crystal; case; functional; remark; result
gaseous tetrakis(dimethylamino)germane (Ge(NMe2)4); "C atom (bonded to 3 H and N; one of 8 alike), gas phase, single molecule"; PBEsol ΔSCF on r2SCAN+rVV10 geometries; -; "C 1s ionization potential (IP, relative to vacuum, aligned to one experimental line) 290.96 eV; C 1s XPS peak shift in binding energy, referenced to C with 4 bonded H neighbours in CH4 vapour 0.12 eV"
amorphous SiO2 with 4.1 Si-CH3 per nm²; "surface C atom (bonded to 3 H, and to Cl of the adsorbate; 0.9 Å below the adsorbate-free surface's top heavy atom) beside reacted Cl2 (split into CH3Cl (with CH3 from the slab, with no bond to the surface) and Cl (on Si)), coverage 0.69 per nm²"; PBEsol ΔSCF on r2SCAN+rVV10 geometries; "its lab check passed, but had no case like this; one small patch, and a learned potential made the glass; other products may be lower"; binding energy Eb of the carbon 1s level with respect to the vacuum level of the surface without adsorbates (calibrated to one measured line) 291.08 eV